Calculated properties

According to harmonic transition-state theory on optB88-vdW//rev-vdW-DF2, NH3* dissociation to NH2* and H* on the Al/Ni-terminated NiAl(110) surface at a preadsorbed NH coverage of 6.4 nm⁻² (in-plane cell area 0.94 nm²) (remark: the same calculation in rev-vdW-DF2 missed its lab check on clean surfaces' barriers) has a log10 of the reverse reaction rate per site in s⁻¹ at unit coverages and 300 °C of 4.2 and a log10(sr) at 300 °C, with sr the reactive sticking coefficient without blocking by the layer of -4.7.